First-principles data

PET-OMat-S (machine-learned potential) gives rhombohedral ZrSi3CGe3 [R3m, #160] a volume of 19.0 A^3/atom.
SevenNet-l3i5 (machine-learned potential) gives trigonal MgCdZnO3 [P3m1, #156] a volume of 13.8 A^3/atom.
SevenNet-l3i5 (machine-learned potential) gives tetragonal Sr2RuTaO6 [P4/mmm, #123] a volume of 13.1 A^3/atom.
LDA predicts that tetragonal CsNa2CuS2 [P4mm, #99] has a volume of 25.7 A^3/atom.
PBEsol gives tetragonal Ca2Pb3Sn3 [P-4m2, #115] ((001) plane strained biaxially by +0.75%) a volume of 27.5 A^3/atom.
PBEsol gives monoclinic In2Ga3Al3N8 [Pm, #6] a volume of 12.0 A^3/atom.
PBE+D4 gives tetragonal Mg3Cd3Sb4 [P-42m, #111] (pressure: 6 GPa) a volume of 26.3 A^3/atom.
PBE gives Au4SnSb [R3] (at 8 GPa) a volume of 19.7 A^3/atom.